First-principles data

We ran DD-PBE0 on r2SCAN geometries on an excess Ti atom in non-crystalline Al2O3 (q = +3, midgap Fermi level, mean over the most stable site in each supercell) (remark: not checked against measurements; a learned potential made the glass) and found that its solution energy with a gas-phase Ti atom as reference is -7.16 eV.
When Re on Al's site in CuAl2 in I4/mcm (rich limits set by the pure elements or spontaneous vacancies, ignoring other compounds) is calculated with RPBE on r2SCAN geometries (remark: not checked against measurements), the defect formation energy of dissolved Re, Cu-rich chemical potentials, bulk Re reference is 0.96 eV and the defect formation energy of dissolved Re, Al-rich chemical potentials, bulk Re reference is 1.18 eV.
When an excess Co atom in non-crystalline Al3O3N (charge state 0, ground-state site in each structural model, averaged over models) is calculated with r²SCAN (remark: not checked against measurements; a learned potential made the glass), the incorporation energy with respect to bulk Co is 2.69 eV and the solution energy with a gas-phase Co atom as reference is -1.94 eV.
We ran RPBE on r2SCAN geometries on a substitutional magnesium impurity at the aluminum site in Mo3Al in Pm-3n, #223 (remark: not checked against measurements) and found that its solution energy of Mg relative to bulk Mg and bulk Al is 1.83 eV.
We ran optB86b-vdW on r2SCAN geometries on Au on Rh's site in RhAl in Pm-3m (remark: not checked against measurements) and found that its solution energy of Au relative to bulk Au and bulk Rh is 2.31 eV.
When one triplet O2 molecule in amorphous Ta2O5 (at one cell's lowest site, centred 2.25 Å from the nearest atom of the undisturbed glass, closest contact O to O 2.41 Å) is calculated with PBE0-D3(BJ) on r2SCAN+rVV10 geometries (remark: not checked against measurements; a learned potential made the glass; the search can miss sites where the gas takes an electron or reacts), the E(host + dissolved gas) − E(host) − E(free gas) is 0.56 eV.
When a substitutional bismuth impurity at the hafnium site in hafnium diboride in P6/mmm, #191 (rich limits from the elemental reference phases or the onset of spontaneous vacancy formation, neglecting secondary compound phases) is calculated with optB86b-vdW on r2SCAN geometries (remark: not checked against measurements; may not be converged with the cell's size), the defect formation energy of dissolved Bi, Hf-rich chemical potentials, bulk Bi reference is 8.66 eV and the defect formation energy of dissolved Bi, B-rich chemical potentials, bulk Bi reference is 5.54 eV.
We ran DD-PBE0 on r2SCAN geometries on an extra Y atom in hydrogenated amorphous silicon carbide (SiC:H) with 42% H (q = +3, midgap Fermi level, mean over the most stable site in each supercell) (remark: not checked against measurements; the glass is a bond-switching model; the glass settled further in some cells) and found that its solution energy with a gas-phase Y atom as reference is -0.06 eV.
When an extra Co atom in amorphous Ge2As3Se5 (charge +2, Fermi level at mid-gap, mean over cells' lowest sites) is calculated with r2SCAN+rVV10 on r2SCAN geometries (remark: not checked against measurements; a learned potential made the glass; the guest binds to a flaw of the glass in some cells), the incorporation energy with respect to bulk Co is 0.82 eV and the solution energy with a gas-phase Co atom as reference is -4.07 eV.
When the bound Br–vacancy pair, with the vacancy on the N site, in TiAlN2 in I41/amd, #141 (Br next to 3 Al, 3 Ti and 10 N, vacancy formation included, Br from Br2 gas, removed N referenced to the pure element) is calculated with RPBE on rescaled r2SCAN geometries (remark: not checked against measurements), the energy of solution ΔE_sol (ZPE not included) is 7.14 eV and the energy of dissolution (r2SCAN ZPVE included) is 7.18 eV.
When an added Ta atom in a-SiN:H (H content 20 at.%) (q = +2, midgap Fermi level, mean over the most stable site in each supercell) is calculated with r2SCAN+rVV10 on r2SCAN geometries (remark: not checked against measurements; the glass is a bond-switching model; the glass settled further in some cells), the incorporation energy with respect to bulk Ta is 3.11 eV and the solution energy with a gas-phase Ta atom as reference is -5.19 eV.
When a substitutional sodium impurity at the molybdenum site in molybdenum monocarbide in P-6m2, #187 is calculated with PBEsol on r2SCAN geometries (remark: not checked against measurements), the solution energy of Na relative to bulk Na and bulk Mo is 6.11 eV.
We ran r2SCAN+rVV10 on one Kr atom in amorphous phase of ZrSiO4 (at the minimum-energy site of one simulation cell, centre 1.82 Å from the closest atom of the guest-free glass, closest contact Kr···O = 2.80 Å) (remark: not checked against measurements; a learned potential made the glass; bonds of the glass change) and found that its E(host + dissolved gas) − E(host) − E(free gas) is 0.51 eV and its zero-point vibrational energy (ZPVE) correction to the solution energy is 0.02 eV.
We ran PBEsol on rescaled r2SCAN geometries on bromine in an interstitial position in dinickel silicide in Pnma, #62 (lowest-energy site, Br referenced to gas-phase Br2) (remark: not checked against measurements; the whole cell distorts with the interstitial, so it may depend much on the cell's size; the small cell strains the interstitial, raising its energy) and found that its energy of solution ΔE_sol (ZPE not included) is 7.10 eV and its energy of dissolution (r2SCAN ZPVE included) is 7.12 eV.
We ran r2SCAN+rVV10 on r2SCAN geometries on an excess Mo atom in non-crystalline Ta3N5 (q = +5, midgap Fermi level, mean over the most stable site in each supercell) (remark: not checked against measurements; a learned potential made the glass) and found that its incorporation energy with respect to bulk Mo is -2.65 eV and its solution energy with a gas-phase Mo atom as reference is -8.63 eV.
When an excess Mn atom in non-crystalline HfO2 (q = +3, midgap Fermi level, mean over the most stable site in each supercell) is calculated with r²SCAN (remark: not checked against measurements; a learned potential made the glass; the glass settled further in some cells), the incorporation energy with respect to bulk Mn is -0.15 eV and the solution energy with a gas-phase Mn atom as reference is -3.38 eV.